Simulation summary

Compound  Symmetry  System  Method  Remark  Result
C4H8N10O8  P-1  at 6 GPa  r2SCAN+rVV10  -  harmonic average of the effective mass of holes over crystal directions 2.960 m0
Bi$_2$CN$_2$O$_2$  P6$_3$/mmc, no. 194  -  PBEsol  -  harmonic average of the effective mass of holes over crystal directions 1.587 m0; G$_H$ 25.79 GPa; Hill-averaged Young's modulus 71.55 GPa; c$_{11}$ 141.6 GPa; c$_{12}$ 75.65 GPa
C$_6$H$_4$BBrO$_2$  C2/c, no. 15  under biaxial strain of -2.25% in the (001) plane, other dimensions fixed  TASK  doubtful  harmonic average of the effective mass of holes over crystal directions 3.311 m0
C$_5$H$_{11}$NO$_2$  P2$_1$/c, no. 14  at p = 6 GPa  HSE06+D3(BJ)  doubtful  harmonic average of the effective mass of holes over crystal directions 3.156 m0
Au$_2$GeSe$_3$  Cc, no. 9  -  r2SCAN  -  harmonic average of the effective mass of holes over crystal directions 0.768 m0
Cu$_2$CdSiTe$_4$  Ama2, no. 40  -  PBEsol+D3(BJ)  -  harmonic average of the effective mass of holes over crystal directions 0.157 m0
CSe$_2$  Cmce, no. 64  at p = 4 GPa  TASK  doubtful  harmonic average of the effective mass of holes over crystal directions 0.474 m0
YF$_3$  Pmmn, no. 59  -  LDA  doubtful  harmonic average of the effective mass of holes over crystal directions 1.783 m0